DFT results

formula; space group; system; method; remark; result
aqueous Si-Si bond oxidation reaction SiH₂(SiH₃)-SiH₃ + H₂SO₅ (cluster model of silicon); -; one-step oxidation mechanism, with 3 additional explicit waters, etchant as a preformed complex at 1 M; r2SCAN-D4/SMD//B3LYP-D4; this method missed its lab check; "ΔGRC relative to isolated reactants (T = 25 °C) 32.1 kJ mol⁻¹; Gibbs energy of the transition state relative to the separated reactants (2 Si-O bonds form, Si-Si breaks, O-O breaks and 2 H transfers, 25 °C) 82.4 kJ/mol; G(product complex) − G(separated reactants) at 25 °C -450.8 kJ mol⁻¹"
YRhB4; Pbam; r2SCAN structure, axes c < a < b; LAK; -; specific Sharvin conductance, (111) plane 0.259 ×10¹⁵ S/m²
Si(100)-(2×1), with one H on each dimer atom versus methylated amorphous SiO2 (a model of SiOCH), with 2.8 Si-CH3 and 1.4 OH per nm²; -; initial uptake of Si2Cl6 with no inhibitor, precursor partial pressure 10 Pa; transition-state theory on ωB97M-V//r2SCAN+rVV10 (no better than guessing on published processes); "r2SCAN+rVV10 missed its lab check on sticking probabilities; first steps on ideal surfaces, not a film's selectivity; one patch of a glass that a learned potential made; the limits are for a further step that takes 1 s or no time; the slab may have a lower form; this approach missed its lab check on selectivity"; "lower limit of log₁₀[r_uptake(H-terminated Si)/r_uptake(SiOCH)] at 250 °C -9.9; lower limit of log₁₀[r_uptake(H-terminated Si)/r_uptake(SiOCH)] at 400 °C -7.4; lower limit of log₁₀[r_uptake(H-terminated Si)/r_uptake(SiOCH)] at 550 °C -5.8; upper bound on log10 of the ratio of the uptake rate on H-terminated Si to that on SiOCH at 250 °C -6.5; upper bound on log10 of the ratio of the uptake rate on H-terminated Si to that on SiOCH at 400 °C -4.8; upper bound on log10 of the ratio of the uptake rate on H-terminated Si to that on SiOCH at 550 °C -3.7"
gas-phase dissociative electron attachment e⁻ + MoOCl(OMe) → MoO(OMe)⁻ + Cl; -; -; B2GP-PLYP-D3(BJ)//ωB97X-D3(BJ); not checked against measurements; thermodynamic threshold energy at 0 K 3.41 eV
sublimation 1/2 Ga2(C6H12NO)2(Me)4(s) → GaC8H18NO(g) (C6H12NO has SMILES CC([O-])=NC(C)(C)C); -; molecular crystal, space group P-1, hypothetical packing copied from the Al analogue; r2SCAN+rVV10//rev-vdW-DF2; "the same calculation in rev-vdW-DF2 missed its lab check on differences between like compounds; a free molecule has an imaginary mode"; "E_sub (no ZPE or thermal corrections) 87.5 kJ mol⁻¹; sublimation enthalpy ΔH_sub at 298 K 82.2 kJ mol⁻¹"
N-doped Pca2₁ ZrO₂ with N substituting on 3.12% of the anion sublattice and compensating O vacancies on 1.56% of O sites; -; (111) epilayer, biaxial strain ε∥ = 0%, cell contents Zr₃₂O₆₁N₂; r2SCAN+rVV10; not checked against measurements; "a-axis lattice parameter 5.266 angstrom; b-axis length 5.072 angstrom; unit-cell parameter c 5.097 angstrom"
CH₃C(O)₂CHC(CH₂)O adsorbed on the Ru(101̄5) surface; -; -; RPBE//rev-vdW-DF2; the same calculation in rev-vdW-DF2 missed its lab check; formation energy relative to CH₄(g), H₂O(g) and H₂(g) 6.29 eV
gaseous POBr3; -; name: tribromooxophosphorus; ωB97M-V without VV10//ωB97X-D3(BJ); -; molecular dipole moment 2.65 D
slab model of the orthorhombic Pca21 HfO₂ (100) surface (free-standing, 6 cation layers); -; pristine surfaces, 2×1 in-plane supercell, bulk polarization along c; r2SCAN+rVV10; not checked against measurements; "projection of the mid-slab polar displacement onto its bulk direction, normalized by the bulk magnitude 85 %; modulus of the in-plane polar displacement uIP (cations relative to anions, slab centre) 0.245 angstrom; out-of-plane cation–anion polar displacement magnitude δ⊥ at the film center 0.000 angstrom"
two layers of pseudomorphic Cu on Ir(111); -; -; DFT (PBEsol); the added element's arrangement is assumed; electron work function 4.6 eV
amorphous 2:2:1 indium-gallium-zinc oxide; -; "In atom (bonded to 6 O; to 5 O without the defect; 3.05 Å from the defect) at interstitial H (charge -1; as a hydroxyl; nearest metals In at 2.6 Å, In at 2.8 Å, In at 2.9 Å, Ga at 3.0 Å and In at 3.1 Å)"; HSE06 on r2SCAN geometries; "such values missed their lab check, which had only other elements; a learned potential made the glass; the structure isn't a minimum in HSE06; metals trap two of the electrons, and in HSE06 such forms are almost never as stable as charge +1; includes a lasting rearrangement of the glass"; quadrupole coupling constant C_Q of ¹¹⁵In -339 MHz
single Co adatom on Co(0001) with 25% of the surface-layer atoms replaced by Ru; -; -; r2SCAN+rVV10; "this method missed its lab check on metal adatoms; the added element's arrangement is assumed"; Ead, free-atom reference (negative for exothermic adsorption) -3.986 eV
unsaturated bond on a Si atom bonded to three other Si atoms, close to the interface of Si₂N₂O on Si(001); -; 1.0 Å into the Si from interface 2, total charge 0, reaction: Si• + H2 → Si-H + H; LC-ωPBE + transition-state theory with a kT/h prefactor; "one path at one site in one model; the released atom ends up bonded, not free; an end point may not be fully relaxed; the same calculation in HSE06 missed its lab check"; "lg(kf/s⁻¹), ZPE-corrected, at 125 °C 4.4; lg(kf/s⁻¹), ZPE-corrected, at 400 °C 8.1"
pentatitanium trisilicide; P6₃/mcm; Al substituting for Si, rich conditions defined by equilibrium with the elemental solids or by vacancy formation energies falling to zero, other intermetallic or compound phases disregarded; PBEsol on r2SCAN geometries; not checked against measurements; "heat of solution of bulk aluminum at the Ti-rich limit -0.67 eV; heat of solution of bulk aluminum at the Si-rich limit 1.57 eV"
a-SiO₂ slab with 4.1 surface OH per nm²; -; "reaction Ru(acac)2(CO)2 → Ru(acac)2(CO)* + CO (Ru(acac)2(CO)2 = bis(acetylacetonato)dicarbonylruthenium) at a full inhibitor layer of acetic acid (bound by AcOH + OH* → C2H3O2* + H2O; 3.4 per nm²), supercell area 1.45 nm², p_gas = 10 Pa"; transition-state theory on optB88-vdW//r2SCAN+rVV10; "not checked against measurements; one patch of a glass that a learned potential made; the separated products may be too high; the slab has a lower form; with estimated vibrations"; "Ea for desorption of the gaseous product (Arrhenius, 250 °C) 0.37 eV; base-10 logarithm of the product desorption rate constant in s⁻¹ at 250 °C 12.3"
cubic gallium antimonide; -; Cr at an interstitial site; HSE06 hybrid DFT; "a lower state may be missing; a further charge may be stable; this method missed its lab check"; "highest thermodynamically stable charge state 1 e; minimum stable charge state 0.00 e"
the gas-phase dissociation CaS⁺ → Ca⁺ + S; -; -; ωB97M-V//ωB97X-D3(BJ); not checked against measurements; dissociation energy D_0 2.82 eV
3C-silicon carbide; F4̄3m; Zr substituting for Si, charge state q = 0; r2SCAN meta-GGA; -; Zr displacement from the ideal lattice site 0.01 angstrom
the intermediate in the aqueous cleavage of the Si-O bond of Si(OH)3-OSiH3 (a cluster model of SiO2) by F⁻; -; "4 further explicit waters, etchant at 1 mol/L, associative path; at this point: adduct"; B3LYP-D4/C-PCM; -; "r(Si–O_leaving) 1.754 angstrom; silicon–fluorine distance in the new bond 1.742 angstrom; bond angle between the newly attached and departing groups 179 deg"
H-passivated Si(110) with a single H bonded to every outermost Si atom; -; reaction aniline → NHPh* + H* (by N-H scission, opening one of the surface's Si-Si bonds), cell footprint 1.25 nm²; ωB97M-V//r2SCAN+rVV10; not checked against measurements; reaction energy from the separated reactants to the adsorbed products -0.22 eV
KSn₂ intermetallic; P6₃/mmc; geometry optimized at the r²SCAN level; LAK + Boltzmann transport with a constant mean free path; the same calculation in r2SCAN missed its lab check; "apparent carrier conc. n_Hall at 295 K (from magnitude of avg. RH) 4.32 ×10²² cm⁻³; Hall mobility μH at 295 K per nanometer of mean free path 0.857 cm²/Vs"
Ti-alloyed polar Pca2₁ Hf₀.₅Zr₀.₅O₂ with Ti on 6.25% of cation sites; -; uniform cation-plane-crossing switching path through Pbcm (oxygen crosses), (111) film, ε_biax = +2%, one quasirandom Hf₁₅Zr₁₅Ti₂O₆₄ cell; DFT-LDA; not checked against measurements; "energy barrier for polarization reversal 155.5 meV per formula unit; relative energy of the reversed state (initial state = 0, dopants not redistributed) 2.3 meV per formula unit; c-axis spontaneous polarization, half the polarization change on switching 71.4 μC/cm²"
cobalt disilicide; Fm3̄m; free-standing [110] nanowire (d = 0.87 nm), 18-atom Co₆Si₁₂ repeat unit; RPBE on rescaled r2SCAN geometries; this method missed its lab check on elements' work functions; work function 4.59 eV
polar orthorhombic (Pca21) ZrO2 with Sc on 3.12% of the cation sites and F on 1.56% of the anion sites; -; stress-free, one quasi-random Zr31ScO63F cell, single domain, axis 1 the long one and 3 along the polarization as counted from fluorite; DFT-LDA; not checked against measurements; "piezoelectric tensor element e33 -1.69 C m⁻²; piezoelectric tensor element e31 -1.18 C m⁻²; piezoelectric tensor element e32 -1.68 C m⁻²; piezoelectric tensor element e15 -0.19 C m⁻²; piezoelectric tensor element e24 0.74 C m⁻²"